First-principles data

1. 4H-Ag (10-10) surface [P63/mmc], thickness t = 10.2 Å: DFT (PBE) (remark: doubtful) density of states within about 0.2 eV of the Fermi energy 0.324 states/eV per atom
2. tetragonal AlInP2 (100) surface [P-4m2], thickness t = 10.0 Å: optB86b-vdW E_vac − E_CBM 4.46 eV
3. Ba2MnO3 [C2/c], (001) surface, 6.3 Å film: DFT (PBE) (remark: not the ground state) average distance from each atom to its closest neighbor 2.157 angstrom, separation of the film's two opposite outermost atomic planes 4.902 angstrom, shortest interatomic distance d_min 1.929 angstrom
4. orthorhombic SnSiO4 (100) surface [Pmn21], thickness t = 7.4 Å: PBEsol+D3(BJ) E_vac − E_CBM 5.90 eV
5. ZrTiHf2C2N2 [P4/mmm], neutral Hf vacancy, 32-atom cell: r2SCAN+SOC density of states within about 0.4 eV of the Fermi energy 0.238 states/eV per atom
6. orthorhombic ZnPtCa2 [Amm2]: BLYP average volume per atom 25.8 A^3/atom
7. rhombohedral Sn2SeO3 [R-3m], point defect P_Se, 1-in-4 replacement: r2SCAN meta-GGA net spin magnetic moment per cell 0.999 μB, largest single-site spin moment (m_max) 0.334 μB
8. CuAu-ordered GaInSb2 [P-4m2], point defect Li_i[0], 32-atom supercell: DFT-LDA maximum change in position of a host atom 0.062 angstrom
9. Zr3PtS4Te4 [Pm], neutral S vacancy (site 3 of 4), 24-atom cell: rev-vdW-DF2 density of states within about 0.4 eV of the Fermi energy 0.351 states/eV per atom
10. trigonal GaIn3Sb4 [P3m1], point defect Te_Sb (site 3 of 4), 25% Te-doped: DFT (PBEsol) lattice parameter a 4.656 angstrom, lattice parameter c 14.47 angstrom, mean distance between the dopant and its 4 nearest neighbours 2.777 angstrom, ΔV_atom/V_atom 2.543 %
11. anatase TiO2, +2.4% biaxial strain in the (001) plane: DFT (PBE) theoretical largest eigenvalue gap in the neighborhood of the Fermi level 1.929 eV, theoretical gap between the highest occupied and lowest unoccupied levels 1.929 eV [observed: unstrained TiO2 (anatase, I41/amd): band gap = 3.2 eV (bulk)]
12. tetragonal Ga2AsN [P-4m2]: PET-MAD-S 1.6 (machine-learned potential) B0 107 GPa